Simulation summary

formula  symmetry  system  method  remark  γ_surf [J/m^2]  experimental value
(111)-oriented L12 Fe3Pt surface  -  thickness t = 8.5 Å  PBEsol  -  2.25  -
(100)-oriented orthorhombic TiNiSi surface  Pnma, orthorhombic  thickness t = 6.2 Å  PET-OMat-S (machine-learned potential)  -  2.46  -
(110)-oriented zircon-type BNbO4 surface  -  thickness t = 6.7 Å  PW91  doubtful: it includes the strain energy of another functional's geometry  1.31  -
(010)-oriented Sc2TiSiO7 surface  Cm, monoclinic  thickness t = 4.3 Å  LDA  -  1.60  -
(11-20)-oriented Hg5Se2Te3 surface  R3m, rhombohedral  thickness t = 4.6 Å  PET-MAD-S 1.6 (machine-learned potential)  -  0.15  -
(0001)-oriented corundum-type gallium sesquioxide surface  -  thickness t = 6.7 Å  PBEsol  -  1.02  -
(010)-oriented Ta2WMo2 surface  Fmmm, orthorhombic  thickness t = 6.8 Å  EAM (force field)  -  2.19  -
CuH2  P42/mnm  (100) surface, 6.3 Å film  PET-MAD-S 1.6 (machine-learned potential)  -  0.31  -
(110)-oriented Ti2GaAl surface  Pmmm, orthorhombic  thickness t = 6.9 Å  PBEsol  -  1.82  -
(11-20)-oriented PbSnO2 surface  R3m, rhombohedral  thickness t = 7.6 Å  PBEsol  doubtful: it includes the strain energy of another functional's geometry  -0.06  -
(001)-oriented rutile-type zirconium(IV) oxide surface  -  thickness t = 4.8 Å  SevenNet-l3i5+D3(BJ) (machine-learned potential)  -  2.30  ZrO2 (monoclinic, P21/c): mean surface energy = 1.9 J/m² (surface enthalpy, derived from calorimetric data)
Ge2SiC  P3m1  (11-20) surface, 9.0 Å film  RPBE  doubtful: it includes the strain energy of another functional's geometry  0.45  -
(100)-oriented YInN2 surface  P4/nmm, tetragonal  thickness t = 3.4 Å  SevenNet-0 (machine-learned potential)  -  1.23  -
(001)-oriented Hf3C2N surface  Immm, orthorhombic  thickness t = 19.4 Å  PBE  doubtful: it includes the strain energy of another functional's geometry  3.97  -
(11-20)-oriented Ga2NAs surface  R3m, rhombohedral  thickness t = 5.4 Å  r2SCAN  doubtful: it includes the strain energy of another functional's geometry  0.50  -
(010)-oriented baddeleyite-type titanium(IV) oxide surface  -  thickness t = 7.3 Å  PBEsol  -  1.94  TiO2 (rutile, P42/mnm): mean surface energy = 2.2 J/m² (calorimetry)
(100)-oriented RbAuI3 surface  C2/m, monoclinic  thickness t = 5.9 Å  MACE-MPA-0 (machine-learned potential)  -  0.09  -
(100)-oriented Mg2Ti3O8 surface  C2/m, monoclinic  thickness t = 4.9 Å  PBEsol  doubtful: it includes the strain energy of another functional's geometry  0.80  -
YScN2  C2/m  (010) surface, 6.6 Å film  PBEsol  -  2.26  -
(010)-oriented GaAl3PAs3 surface  Cm, monoclinic  thickness t = 10.0 Å  PBEsol+D3(BJ)  doubtful: it includes the strain energy of another functional's geometry  1.10  -
BeZnSnGeP4  I-4  (100) surface, 10.8 Å film  revPBE  doubtful: it includes the strain energy of another functional's geometry  0.91  -
(001)-oriented burnt lime surface  -  thickness t = 9.6 Å  PBEsol  -  0.72  CaO (Fm-3m): mean surface energy = 1.31 J/m² (heat of solution)
LiMg2Ag  Fm-3m  (110) surface, 11.8 Å film  r2SCAN+rVV10  doubtful: it includes the strain energy of another functional's geometry  1.00  -
LiBeBO3  P-1  (010) surface, 4.0 Å film  PBE  doubtful: it includes the strain energy of another functional's geometry  1.37  -
(11-20)-oriented Sn2GeSeTe2 surface  P3m1, trigonal  thickness t = 8.5 Å  PBEsol  -  0.31  -
In5P3Sb2  Imm2  (100) surface, 4.3 Å film  PBEsol+D3(BJ)  doubtful: it includes the strain energy of another functional's geometry  0.69  -
K4HfCS6  Imm2  (010) surface, 5.7 Å film  LDA  doubtful: it includes the strain energy of another functional's geometry  0.37  -
(111)-oriented Cu3Au-type Au3Li surface  -  thickness t = 9.2 Å  LDA  doubtful: it includes the strain energy of another functional's geometry  1.17  -
W3Ag  Cmmm  (010) surface, 6.6 Å film  PBE  doubtful: it includes the strain energy of another functional's geometry  2.36  -
(11-20)-oriented V2CAs surface  P6_3/mmc, hexagonal  thickness t = 4.6 Å  r2SCAN  -  2.30  -
(11-20)-oriented GaAl2P3 surface  P3m1, trigonal  thickness t = 7.7 Å  PET-OMat-S (machine-learned potential)  -  0.84  -
(11-20)-oriented niobium monophosphide surface  P-6m2, hexagonal  thickness t = 11.5 Å  revPBE  doubtful: it includes the strain energy of another functional's geometry  2.22  -